Calculated properties

Formula, System, Theory, Remark, Bader charge on the adsorbate (net) [e], Adsorption-induced work function change [eV], Highest adsorbate normal-mode frequency (harmonic approximation) [cm-1]
H₂ adsorbed on Ru(101̄5) already carrying 5.9 C₂H₅ adsorbates per square nanometre, surface cell area 1.35 nm², rev-vdW-DF2, the layer rearranges into a lower form than its reference; it may split as it lands; the search may have missed a lower arrangement of the layer, -0.06, -0.04, 2286